Task: estimate the r2SCAN result for Zr₄BiSbP₂ (P-6m2).
Answer: mean imaginary dielectric constant ε₂ due to interband transitions at wavelengths of 800 to 2500 nm 34

Q: What does r2SCAN give for HfTa2Rh5 (Pbam)?
A: The mean imaginary dielectric constant ε₂ due to interband transitions at wavelengths of 800 to 2500 nm is 41.

Task: estimate the r2SCAN+rVV10 result for LaBiSb (Cmcm).
Answer: mean imaginary dielectric constant ε₂ due to interband transitions at wavelengths of 800 to 2500 nm 22

Task: estimate the r2SCAN result for CaIrSi₂ (Cmcm).
Answer: mean imaginary dielectric constant ε₂ due to interband transitions at wavelengths of 800 to 2500 nm 22